Calculated properties

β-chromium(III) arsenate was studied in DSH, where its largest spin moment on one atom equals 2.944 μB.
The (1 0 0) surface plane of Au1 Mn1 O3 in P2_1/m (8.9 Å film) was studied in HISS (remark: not the ground state), where its largest spin moment on one atom equals 3.633 μB.
C4 Co1 Hg1 N4 Se4 in I-4 was studied in PBEsol, where its largest spin moment on one atom equals 2.250 μB.
A Se-on-Ga substitution in hexagonal YGaO3 in P6_3cm (1 in 6) was studied in DSH (remark: doubtful: differences from other cells or methods may come from unequal k-meshes, smearings or other settings), where its largest spin moment on one atom equals 0.245 μB.
The (1 0 0) surface plane of trirutile nickel antimonate (7.0 Å film) was studied in PBEsol, where its largest spin moment on one atom equals 1.545 μB.
A (001) film of MnO2 (about 10 Å thick, with S for the outermost O) was studied in HSEsol, where its largest spin moment on one atom equals 3.027 μB.
TbSeO3Cl in Pnma was studied in HISS, where its largest spin moment on one atom equals 5.885 μB.
The (1 0 0) surface plane of Ag1 Co2 Cu1 in I4/mmm (8.9 Å film) was studied in vdW-DF, where its largest spin moment on one atom equals 1.864 μB.
Within r2SCAN, Mg5 Mn1 S6 in C2/m is found to have a largest spin moment on one atom of 4.504 μB.
An Ag-on-Mn substitution in beta-Mn3Al9Si (1 in 6) was studied in AM05, where its largest spin moment on one atom equals 0.987 μB.
Within r2SCAN, a Ti-on-La substitution (8-fold site) in La2SiO5 (lanthanum oxyorthosilicate) in P2_1/c (1 in 8) (remark: doubtful: two programs disagree under PBEsol) is found to have a largest spin moment on one atom of 0.668 μB.
Within HSE06, the (110) surface of TaRuFeAl in F-43m (8.5 Å film) is found to have a largest spin moment on one atom of 2.700 μB.